Formula & Space group & System & Theory & Result & lab value \\
\hline
monoclinic zirconium cobalt nickel germanide ZrCo2NiGe4 & Pm & - & DFT-PBEsol & volume 14.5 Å³ per atom & - \\
GeSn2N4 & I-42d & at 8 GPa & r2SCAN+rVV10 & lowest optical phonon at the zone centre (negative if imaginary) 93.98 cm⁻¹ & - \\
monoclinic MnSbO3 & C2/c & ferromagnetic configuration & DFT-PBE & energy of formation -1.39 eV per atom & - \\
hexagonal diamond Si & P63/mmc & - & DFT (LDA) & lattice constant a 3.810 Å; lattice constant c 6.302 Å; density 2.355 g/cm³; mean distance to the nearest neighbour 2.339 Å & a = 3.8, c = 6.28 Å (δ-Si, α-La type, decompressed from β-Si); Si (amorphous): density 2.3 g/cm³ (298 K) \\
WTiO4 & I-4m2 & +1% biaxial strain in the (001) plane & DFT-PBE & strain normal to the (001) plane -0.351 % & - \\
orthorhombic Ta-Nb compound TaNb2 & Fmmm & (001) plane strained biaxially by -2.4%, remaining dimensions unchanged & DFT-PBE & mean distance to the nearest neighbour 2.805 Å; shortest distance from Nb to its first shell of neighbours 2.805 Å; longest distance from Nb to its first shell of neighbours 2.848 Å & - \\
α-germanium nitride & - & - & MACE-MPA-0 (machine-learned potential) & volume 12.8 Å³ per atom & - \\
alpha-quartz silica & - & (0001) plane strained biaxially by +2.4%, remaining dimensions unchanged & DFT-PBE & static permittivity 4.5 & unstrained SiO2 (quartz, P3121): static permittivity 4.5 (at 1.8 GHz) \\